Calculated properties

Compound  Symmetry  System  Theory  Remark  E_surf [J/m²]
RhBiSe  P213  (001) surface, 6.3 Å film  MACE-MPA-0 (machine-learned potential)  -  0.57
RuIr3(110) surface  P4/mmm  7.6 Å thick film  PET-OMat-S (machine-learned potential)  -  3.01
TaRuRhGa(100) surface  I-4m2  8.2 Å thick film  TM  doubtful: it includes the strain energy of another functional's geometry  2.87
Ag4Zn5Al(110) surface  P4/mmm  7.9 Å thick film  HISS  doubtful: it includes the strain energy of another functional's geometry  0.98
Mo2CoNi2Si4(10-10) surface  P-3m1  6.5 Å thick film  HSEsol  doubtful: it includes the strain energy of another functional's geometry  2.14
YRhGe(110) surface  Pnma  7.2 Å thick film  r²SCAN  -  1.73
PuRu(110) surface  Pm-3m  7.0 Å thick film  PBEsol  doubtful  1.39
Rb2IrO2F4(110) surface  C2/m  5.2 Å thick film  r²SCAN  -  0.26
BiGaTeO6  P312  (11-20) surface, 7.8 Å film  HSE06  -  1.08
CrNbCN(11-20) surface  R3m  4.6 Å thick film  PBEsol  -  2.89
alpha-Rb2Te(110) surface  -  9.4 Å thick film  BEEF-vdW  doubtful: it includes the strain energy of another functional's geometry  0.23
RuRhZnSn(110) surface  F-43m  6.5 Å thick film  r²SCAN  -  1.68
SrAg2InGa(010) surface  Imm2  4.5 Å thick film  PET-OMat-S (machine-learned potential)  -  0.64
Ca2Pd2In3  C2/m  (001) surface, 13.6 Å film  PET-OMat-S (machine-learned potential)  -  0.87
NiGe(10-10) surface  P6/mmm  10.0 Å thick film  PBEsol  -  1.56
SrMgZn2Ge2(11-20) surface  P-3m1  4.3 Å thick film  LDA  doubtful: it includes the strain energy of another functional's geometry  0.98
InNiO3  Pnma  (001) surface, 5.1 Å film  HSE06  doubtful: it includes the strain energy of another functional's geometry  1.06
WMoCrC3(11-20) surface  P3m1  5.7 Å thick film  PBEsol  -  3.77
CrAl2(001) surface  I41/amd  17.3 Å thick film  optB86b-vdW  doubtful: it includes the strain energy of another functional's geometry  1.85
Sc2RuSn(110) surface  P4/mmm  9.1 Å thick film  HSE03  doubtful: it includes the strain energy of another functional's geometry  1.47
Pb5SnS4Se2(10-10) surface  P-3m1  7.3 Å thick film  PET-OMat-S (machine-learned potential)  -  0.29
KCuTe  P-6m2  (11-20) surface, 15.4 Å film  SevenNet-l3i5 (machine-learned potential)  -  0.33
CaBi2O4(001) surface  C2/m  12.2 Å thick film  SevenNet-0 (machine-learned potential)  -  0.19
ThNiSi(110) surface  I41md  10.0 Å thick film  PBEsol  -  1.71
Ag2Al(100) surface  C2/c  10.6 Å thick film  BEEF-vdW  doubtful: it includes the strain energy of another functional's geometry  0.92
AgCuNiSn(010) surface  Ama2  13.4 Å thick film  vdW-DF-cx  doubtful: it includes the strain energy of another functional's geometry  1.16
PbS  P63/mmc  (11-20) surface, 4.1 Å film  PBEsol  -  0.28
Zn2GaPN4(100) surface  I-4  11.1 Å thick film  r²SCAN  -  2.94
MgLa3Y2(101) surface  P4/mmm  10.6 Å thick film  r²SCAN  doubtful: it includes the strain energy of another functional's geometry  0.90
TiVMoCo  P4mm  (110) surface, 10.6 Å film  HSE06  doubtful: it includes the strain energy of another functional's geometry  2.54
ZnIn2SnSb4(100) surface  I-42m  16.0 Å thick film  PET-MAD-S 1.6 (machine-learned potential)  -  0.74
SnPtO4  I41md  (110) surface, 4.6 Å film  r²SCAN  -  1.67